Computed values

HfZrZn2 [P4/mmm], neutral Zn-on-Hf antisite, 32-atom cell, from the pure elements; r²SCAN; E_f: 0.7 eV
Ti2NbRu6Al3 [P-3m1], neutral Al-on-Ti antisite, 36-atom cell, from the pure elements; r2SCAN+SOC (remark: doubtful: it includes the strain energy of another functional's geometry); E_f: 0.5 eV
Sr₈Sb₅Te [I4̄], neutral Sb vacancy (site 2 of 2), pure-element reservoirs, 28-atom supercell; GAM (remark: doubtful: it includes the strain energy of another functional's geometry); E_f: 1.3 eV
LiSc2NbO6 [R3], neutral Sc vacancy (site 2 of 2), 40-atom cell, from the pure elements; HSE; E_f: 14.2 eV
Ag₅InSn [P4/mmm], neutral Sn vacancy, pure-element reservoirs, 28-atom supercell; HSE (remark: doubtful: it includes the strain energy of another functional's geometry); E_f: 0.8 eV
Nb₄AuZnC₂ [P6̄m2], neutral Nb vacancy (site 2 of 2), pure-element reservoirs, 32-atom supercell; PET-MAD-S 1.6 (machine-learned potential); E_f: 3.3 eV
AuAg₂In [P4/mmm], neutral Au vacancy, pure-element reservoirs, 32-atom supercell; GGA-PBEsol; E_f: 0.7 eV
Zn₃SSe₂ [P3m1], neutral H interstitial defect, pure-element reservoirs, 36-atom supercell; SevenNet-0 (machine-learned potential); E_f: 1.1 eV
La₂NbIr₄Ge₃ [P4̄m2], neutral Ge vacancy (4-fold site), pure-element reservoirs, 30-atom supercell; BLYP (remark: doubtful: it includes the strain energy of another functional's geometry); E_f: 1.9 eV
Zr₂CrIr₂CuAl₂ [P4̄m2], neutral Cr-on-Cu antisite defect, pure-element reservoirs, 32-atom supercell; PET-OMat-S (machine-learned potential); E_f: 0.6 eV
ordered In₀.₅Ga₀.₅S₀.₅Se₀.₅ [R3m], neutral In vacancy (next to 1 Ga and 3 S), pure-element reservoirs, 32-atom supercell; GAM (remark: doubtful: it includes the strain energy of another functional's geometry); E_f: 2.4 eV
Ta₁₅Ru [Pm3̄m], neutral O interstitial defect, 32-atom supercell, Ru-rich conditions; GGA-PBEsol; E_f: -3.8 eV
ordered Sn₀.₀₆₂₅Ge₀.₉₃₇₅ [R3m], neutral Ge vacancy (site 5 of 15), 48-atom supercell, Sn-rich conditions; r²SCAN (remark: doubtful); E_f: 2.6 eV
RuRhPt₂Al₄ [P4mm], neutral Pt vacancy (next to 8 Al, 5 Pt and 1 Ru), pure-element reservoirs, 32-atom supercell; r²SCAN; E_f: 1.8 eV
Li₂CaHfF₈ [I4̄], neutral interstitial Hf, pure-element reservoirs, 24-atom supercell; r²SCAN; E_f: 5.5 eV
AgCuHgSnTe₄ [I4̄], neutral Sn vacancy, pure-element reservoirs, 32-atom supercell; r2SCAN+rVV10; E_f: 2.2 eV